Calculated properties

We ran r²SCAN on Ba5(BO3)3(CN) (space group C2221) and found that its pressure derivative of the highest mode frequency is 0.9 cm-1/GPa, its Grüneisen parameter of the highest-frequency mode is 0.03, its smallest Gruneisen parameter of phonon modes at 50 cm-1 and above is -0.06 and its B<sub>0</sub> is 66 GPa.
We ran r²SCAN on wesselsite (CuSrSi<sub>4</sub>O<sub>10</sub>) and found that its pressure derivative of the highest mode frequency is 7.5 cm-1/GPa, its Grüneisen parameter of the highest-frequency mode is 0.55, its smallest Gruneisen parameter of phonon modes at 50 cm-1 and above is -15.1 and its B<sub>0</sub> is 96 GPa.
When CdI2-type RhTe<sub>2</sub> is calculated with r2SCAN+rVV10, the pressure derivative of the highest mode frequency is 4.6 cm-1/GPa, the Grüneisen parameter of the highest-frequency mode is 1.27, the smallest Gruneisen parameter of phonon modes at 50 cm-1 and above is 0.7 and the B<sub>0</sub> is 54 GPa.
Experimentally, Al4C3 (R-3m) has a bulk modulus of 233 GPa. We ran r²SCAN on rhombohedral Al<sub>4</sub>C<sub>3</sub> and found that its pressure derivative of the highest mode frequency is 5.9 cm-1/GPa, its Grüneisen parameter of the highest-frequency mode is 1.14, its smallest Gruneisen parameter of phonon modes at 50 cm-1 and above is -0.07 and its B<sub>0</sub> is 171 GPa.
We ran r²SCAN on Al<sub>3</sub>Ca<sub>3</sub>SbSi<sub>2</sub>O<sub>14</sub> (space group No. 150) and found that its pressure derivative of the highest mode frequency is 4.0 cm-1/GPa, its Grüneisen parameter of the highest-frequency mode is 0.46, its smallest Gruneisen parameter of phonon modes at 50 cm-1 and above is -1.7 and its B<sub>0</sub> is 117 GPa.
We ran r2SCAN+rVV10 on AlYSe<sub>3</sub> (space group No. 6) and found that its pressure derivative of the highest mode frequency is 8.8 cm-1/GPa, its Grüneisen parameter of the highest-frequency mode is 0.65, its smallest Gruneisen parameter of phonon modes at 50 cm-1 and above is -0.2 and its B<sub>0</sub> is 31 GPa.
When 1T-SiTe2 (space group P-3m1) is calculated with r2SCAN+rVV10, the pressure derivative of the highest mode frequency is 4.9 cm-1/GPa, the Grüneisen parameter of the highest-frequency mode is 0.37, the smallest Gruneisen parameter of phonon modes at 50 cm-1 and above is 0.37 and the B<sub>0</sub> is 25 GPa.
We ran r²SCAN on TaSrO<sub>3</sub> (space group No. 127) and found that its pressure derivative of the highest mode frequency is 6.0 cm-1/GPa, its Grüneisen parameter of the highest-frequency mode is 1.58, its smallest Gruneisen parameter of phonon modes at 50 cm-1 and above is 0.0 and its B<sub>0</sub> is 186 GPa.